DFT results

Q: What does r2SCANh give for tetragonal TmAu2 (space group I4/mmm)?
A: The E_f is -0.97 eV/atom.

Task: estimate the r2SCAN+rVV10 result for SrGe2 (space group P-3m1).
Answer: E_f -0.59 eV/atom

Task: estimate the revTPSS result for Fe2P-type Pt2Ge (space group P-62m).
Answer: E_f -0.40 eV/atom

Task: estimate the r2SCAN+D4 result for orthorhombic Dy4GaSbS9 (space group Aea2).
Answer: E_f -1.83 eV/atom